Q: What does HSE06 hybrid DFT give for orthorhombic ordered In0.5Ga0.25Al0.25N in Amm2, no. 38?
A: The calculated Eg (direct) is 1.880 eV and the optical transition energy (median) is 8.074 eV.

Q: What does HSE06+D3 give for triclinic C16H8N2 in P-1, no. 2?
A: The calculated Eg (direct) is 2.262 eV.

Task: estimate the evGW0@r2SCAN result for Ag2InF5 in Cmcm (+1% biaxial strain in the (010) plane).
Answer: calculated Eg (direct) 4.485 eV

Task: estimate the revPBE0 result for MgCd3S2Se2 in Fmm2.
Answer: calculated Eg (direct) 2.966 eV

Q: What does r2SCAN meta-GGA give for KFeSe2 in C2/c?
A: The calculated Eg (direct) is 1.208 eV.

Q: What does HSE06 hybrid DFT give for Pb2Cd2SeTe3 in Pmm2?
A: The calculated Eg (direct) is 1.188 eV.

Task: estimate the DFT (PBEsol) result for Ca3ZrTi2O9 in P-3m1.
Answer: calculated Eg (direct) 2.412 eV

Q: What does r2SCAN meta-GGA give for trigonal MgPbSnTe3 (magnesium lead tin telluride) in P3m1, no. 156 (+3% uniaxial strain along [0001]) (remark: doubtful: the gap is so narrow that the bands may be crossed or inverted)?
A: The calculated Eg (direct) is 0.986 eV.

Q: What does HSE06 hybrid DFT give for hexagonal MgWN2 (magnesium tungsten nitride) in P6_3/mmc, no. 194 (+2% biaxial strain in the (0001) plane, other dimensions held)?
A: The calculated Eg (direct) is 2.362 eV, the hole effective mass mh* harmonically averaged over directions is 0.353 mₑ, the E_strained − E_unstrained is 18.70 meV atom⁻¹ and the direction-averaged in-plane stress σip (positive for tension) is 15.14 GPa.

Task: estimate the GW (G0W0 from r2SCAN) result for rhombohedral CdIn2SiO6 in R3, no. 146 (+1.5% uniaxial strain along [0001]).
Answer: calculated Eg (direct) 2.791 eV

Task: estimate the r2SCAN meta-GGA result for monoclinic Sr2Ca4SeTe5 in C2/m, no. 12 (+2% uniaxial strain along [010], other dimensions held).
Answer: calculated Eg (direct) 2.591 eV

Q: What does DD-RSH-CAM give for tetragonal K2Na2PoS in P4/nmm, no. 129?
A: The calculated Eg (direct) is 2.722 eV.

Task: estimate the HSE06+D3 result for orthorhombic CH3Cl in Cmc2_1, no. 36 (at 1.5 GPa).
Answer: calculated Eg (direct) 7.410 eV

Q: What does r2SCAN meta-GGA give for tetragonal AuGaS2 (gold gallium sulfide) in I-42d, no. 122 (on the lattice of AgGaS2)?
A: The calculated Eg (direct) is 0.307 eV.

Task: estimate the HSE06 hybrid DFT result for HgZnTe2 in P3m1.
Answer: calculated Eg (direct) 0.897 eV

Task: estimate the r2SCAN+D3(BJ) result for triclinic C7H7IN2Se in P-1, no. 2 (at 2 GPa).
Answer: calculated Eg (direct) 2.946 eV

Task: estimate the HSE12 result for trigonal ordered PbMgS0.5Se1.5 in P3m1, no. 156 (on the lattice of Pb2Cd2SSe3).
Answer: calculated Eg (direct) 2.545 eV

Q: What does HSE06 hybrid DFT give for CuAl2AsSe2 in I-4m2?
A: The calculated Eg (direct) is 1.850 eV and the hole effective mass mh* harmonically averaged over directions is 0.396 mₑ.

Q: What does r2SCAN meta-GGA give for trigonal ordered LiVSe1.5S0.5 in P3m1, no. 156 (on the lattice of Li2Nb2Se3S) (remark: doubtful: the gap is so narrow that the bands may be crossed or inverted)?
A: The calculated Eg (direct) is 0.289 eV.

Task: estimate the rev-vdW-DF2 result for trigonal HfSn4Se10 (hafnium tin selenide) in P-3m1, no. 164.
Answer: calculated Eg (direct) 0.752 eV

Q: What does HSE06 hybrid DFT give for CsScCdF6 in P312?
A: The calculated Eg (direct) is 7.318 eV.

Task: estimate the r2SCANh result for Pb3STeSe in C2/m (-2.4% biaxial strain in the (100) plane).
Answer: calculated Eg (direct) 1.061 eV, E_strained − E_unstrained 7.507 meV atom⁻¹ and direction-averaged in-plane stress σip (positive for tension) -1.694 GPa

Q: What does vdW-DF3-opt2 give for monoclinic ordered Al0.75Ga0.25O in C2, no. 5 (-1% biaxial strain in the (001) plane)?
A: The calculated Eg (direct) is 2.646 eV.

Q: What does HSE12s give for tetragonal Rb2LaReN4 (rubidium lanthanum rhenium nitride) in I-4, no. 82?
A: The calculated Eg (direct) is 2.936 eV.